Simulation summary

[r2SCAN meta-GGA] (0001)-oriented ReMg2B4F surface [R-3m]: surface energy = 0.25 J/m2
[r2SCAN meta-GGA] (10-12)-oriented Zr3YN4 surface [P63mc]: surface energy = 1.97 J/m2
[r2SCAN+U+rVV10] (310)-oriented Cu3O4 surface [C2/m]: surface energy = 0.77 J/m2
[r2SCAN+rVV10] (91-1)-oriented Mg5Ca3F16 surface [C2/c]: surface energy = 0.78 J/m2
[r2SCAN+U] Ba9Ca3La4Fe8O30 [P1], (101) surface: surface energy = 1.03 J/m2
[r2SCAN meta-GGA] (0001)-oriented AlWCN surface [P63mc] (remark: may be polar): surface energy = 2.94 J/m2
[r2SCAN meta-GGA] Cu2HgGeSe2S2 [C2], (110) surface: surface energy = 0.41 J/m2
[r2SCAN+rVV10] (331)-oriented AlWOs2 surface [Fm-3m]: surface energy = 2.80 J/m2
[r2SCAN+rVV10] (100)-oriented Hg4Mg3Si3S13 surface [P-43n] (remark: perhaps lowered by a distortion): surface energy = 0.29 J/m2
[r2SCAN meta-GGA] (0001)-oriented hcp Fe surface: surface energy = 2.32 J/m2; vs observed: Fe (phase not stated): mean surface energy = 1.95 J/m² (crystal-vapour)
[r2SCAN meta-GGA] AlTaN2 [P63/mmc], (10-12) surface: surface energy = 2.71 J/m2
[r2SCAN meta-GGA] (221)-oriented AuCu3-type Pb3La surface: surface energy = 0.56 J/m2
[r2SCAN meta-GGA] (111)-oriented Ga4PtIr2K surface [P4/mmm] (remark: perhaps lowered by a distortion): surface energy = 0.72 J/m2
[r2SCAN meta-GGA] (11-21)-oriented GaAgY2O5 surface [P31m]: surface energy = 1.26 J/m2
[r2SCAN meta-GGA] NaGaGeO4 [I-4], (301) surface (remark: may be polar): surface energy = 1.11 J/m2
[r2SCAN meta-GGA] NiAlSi [R-3m], (0001) surface, no spin: surface energy = 1.42 J/m2
[r2SCAN meta-GGA] SrMg2P2 [P-3m1], (0001) surface: surface energy = 0.78 J/m2
[r2SCAN meta-GGA] (1-20)-oriented ZrInAgF8 surface [P-1]: surface energy = 0.45 J/m2
[r2SCAN meta-GGA] (010)-oriented GaCaGeN3 surface [Cc]: surface energy = 1.49 J/m2
[r2SCAN+rVV10] (211)-oriented Ga2ZnGeAs4 surface [I-42m]: surface energy = 0.92 J/m2
[r2SCAN+D4] (110)-oriented BiLaSe3 surface [P21/m] (remark: perhaps lowered by a distortion): surface energy = 0.42 J/m2
[r2SCAN meta-GGA] (100)-oriented Mo3VCuS8 surface [Pnma]: surface energy = 0.30 J/m2
[r2SCAN meta-GGA] (01-15)-oriented La2SrO3S surface [R3m]: surface energy = 0.61 J/m2
[r2SCAN+rVV10] (001)-oriented La2NaSb3SeI surface [C2/m]: surface energy = 0.20 J/m2